Within SevenNet-l3i5 (machine-learned potential), TiIrO$_{4}$ [P2$_{1}$/c, No. 14] is found to have an average volume per atom of 10.9 A^3/atom.

A sheet of ZrTe2 [P-3m1] (1 layer) was studied in PBE+D3(BJ), where its DOS within ~0.2 eV of E$_{F}$ equals 0.339 states/eV per atom.